First-principles data

crystal & case & theory & remark & electric quadrupole coupling constant C_Q of the O-17 nucleus [MHz] \\
\hline
a-InGaZnO4 (low density, 5.24 g/cc) & O atom (bonded to 1 In, 1 Ga and 1 Zn; 3.88 Å from the defect) at an O vacancy (charge +2; the missing O was bonded to 1 In and 2 Ga; nearest metals Ga at 1.9 Å, Ga at 2.2 Å, In at 2.7 Å, Ga at 3.2 Å and Zn at 3.5 Å) & HSE06 on r²SCAN geometries & such values missed their lab check; a learned potential made the glass & 5.05 \\